DFT results

N-vacancy defect near the interface between Si2N2O and Si(001), d_int = 0.2 Å (in Si, from interface #1); TASK (remark: one site in one model; the defect moves or rebonds away from this site; the same calculation in HSE06 missed its lab check); (+1/0) charge transition level above the Si VBM: 0.36 eV